| Compound | Theory | Remark | Solute segregation energy from the preferred site in bulk ruthenium (negative for binding) [eV] |
|---|---|---|---|
| Co diffusion along the (20-21)[1-210] symmetric tilt grain boundary in hcp Ru | DFT-r2SCAN | this method missed its lab check | -0.33 |